Calculated properties

O7 Ru2 Y2 (No. 227), temp. 600 K by r2SCAN meta-GGA => κL 3.4 W/m-K, lattice thermal conductivity κ_pure of isotopically pure material 3.4 W/m-K, phonon thermal conductivity κph in grains of size 100 nm 2.4 W/m-K, lattice heat diffusivity 1.0 mm²/s, volumetric heat capacity at constant volume 3.25 MJ/(m³ K), anharmonic phonon linewidth as a percentage of phonon frequency (weighted by heat capacity) 5.9
BaY2S4 (Pnma), at 600 K by r2SCAN+rVV10 => lattice contribution to the thermal conductivity parallel to a 1.4 W/m-K, κL,b 2.6 W/m-K, LTC along the c-axis 1.4 W/m-K
Rb1 Sb2 (No. 12), temp. 300 K by r2SCAN+rVV10 => κL 0.86 W/m-K, lattice thermal conductivity κ_pure of isotopically pure material 0.86 W/m-K, phonon thermal conductivity κph in grains of size 100 nm 0.71 W/m-K, lattice heat diffusivity 0.85 mm²/s, volumetric heat capacity at constant volume 1.01 MJ/(m³ K), anharmonic phonon linewidth as a percentage of phonon frequency (weighted by heat capacity) 2.6
InO (I4/mmm), at 300 K by r2SCAN meta-GGA => κL 24 W/m-K, lattice thermal conductivity κ_pure of isotopically pure material 24 W/m-K, phonon thermal conductivity κph in grains of size 100 nm 12 W/m-K, lattice heat diffusivity 12 mm²/s, volumetric heat capacity at constant volume 1.90 MJ/(m³ K), anharmonic phonon linewidth as a percentage of phonon frequency (weighted by heat capacity) 1.9